{"compound": "Cu3Se4 (copper selenide)", "space_group": "C2/m", "method": "DFT (r2SCAN)", "width of the hyperbolic frequency range [eV]": 0.00, "average imaginary part of the interband relative permittivity (800–2500 nm)": 28}
{"compound": "Ag3Ga5 intermetallic", "space_group": "Imm2", "method": "DFT (r2SCAN)", "width of the hyperbolic frequency range [eV]": 0.00, "average imaginary part of the interband relative permittivity (800–2500 nm)": 79}
{"compound": "CaAgAu2Zn4 intermetallic", "space_group": "R-3m", "method": "DFT (r2SCAN)", "width of the hyperbolic frequency range [eV]": 0.00, "average imaginary part of the interband relative permittivity (800–2500 nm)": 37}
{"compound": "ScNi2Cu intermetallic", "space_group": "I4/mmm", "method": "DFT (r2SCAN)", "width of the hyperbolic frequency range [eV]": 0.00, "average imaginary part of the interband relative permittivity (800–2500 nm)": 35}
{"compound": "Sc3NiIr2", "space_group": "Cmmm", "method": "DFT (r2SCAN)", "width of the hyperbolic frequency range [eV]": 0.00, "average imaginary part of the interband relative permittivity (800–2500 nm)": 38}
{"compound": "Y3Zn4Ga4 intermetallic", "space_group": "Immm", "method": "DFT (r2SCAN)", "width of the hyperbolic frequency range [eV]": 0.00, "average imaginary part of the interband relative permittivity (800–2500 nm)": 33}
{"compound": "Sc3MgPt2 intermetallic", "space_group": "P4/mmm", "method": "DFT (r2SCAN)", "width of the hyperbolic frequency range [eV]": 0.00, "average imaginary part of the interband relative permittivity (800–2500 nm)": 26}
{"compound": "BaNiPdGa intermetallic", "space_group": "R3m", "method": "DFT (r2SCAN)", "width of the hyperbolic frequency range [eV]": 0.00, "average imaginary part of the interband relative permittivity (800–2500 nm)": 24}